{"compound": "monoclinic NiCuCoRh", "space_group": "C2", "method": "GGA-PBEsol", "remark": "doubtful: it includes the strain energy of another functional's geometry", "energy measured from that of the Pmm2 ordering with an unlike-pair fraction of 50% [meV/atom]": -18.14}